{"formula": "KSbF6", "sg": "R-3, #148", "xc": "SevenNet-l3i5 (machine-learned potential)", "remark": "without LO-TO splitting", "highest-frequency Γ mode without LO–TO splitting [1/cm]": 614}
{"formula": "Mn2CoS2O4", "sg": "Cm, #8", "xc": "MS-B86bl", "remark": "doubtful", "spin polarisation in the vicinity of the Fermi level [%]": 74.11}
{"formula": "TaCo4Cu", "sg": "F-43m, #216", "case": "+4.5% biaxial strain in the (001) plane", "xc": "PBEsol+DMFT", "computed electronic band gap [eV]": 0.00}
{"formula": "In4BAs3Sb2", "sg": "R3m, #160", "case": "+1.5% biaxial strain in the (11-20) plane", "xc": "DFT-PBEsol", "strain energy [meV/atom]": 3.964, "average in-plane stress (tensile positive) [GPa]": 1.593}
{"formula": "C14H12Cl6Si2", "sg": "P-1, #2", "xc": "rVV10", "remark": "doubtful: the cell isn't fully relaxed", "me* [m_e]": 2.29}
{"formula": "C2H7ClN4O4Te", "sg": "P-1", "xc": "HSE06+D3", "computed min. direct gap [eV]": 3.358}
{"formula": "Ni4Zn5", "sg": "I4/mmm, #139", "xc": "PET-OMat-S (machine-learned potential)", "remark": "without LO-TO splitting", "highest-frequency Γ mode without LO–TO splitting [1/cm]": 233}
{"formula": "BaFeO2H", "sg": "P4/mmm, #123", "case": "spins 120° spiral", "xc": "DFT-PBEsol", "remark": "doubtful", "energy relative to the FM-initialized state [meV per Fe atom]": -75.65}
{"formula": "PdPb", "sg": "Pnma, #62", "xc": "DFT-PBEsol", "DOS within ~0.4 eV of EF [states/eV per atom]": 0.369}
{"formula": "PbCdSn2Se4", "sg": "Cmmm, #65", "xc": "PET-MAD-S 1.6 (machine-learned potential)", "cell volume per atom [A^3/atom]": 26.7}
{"formula": "CoGa3", "sg": "P4_2/mnm, #136", "xc": "DFT-HSE06", "computed electronic band gap [eV]": 0.00, "experimental value": "band gap = 0 eV (tetragonal, a metal, no gap)"}
{"formula": "Co2NiSi2", "sg": "P3m1, #156", "case": "on the lattice of Pd2NiSi2", "xc": "DFT-PBEsol", "total magnetic moment per atom [Bohr magnetons per atom]": 0.26}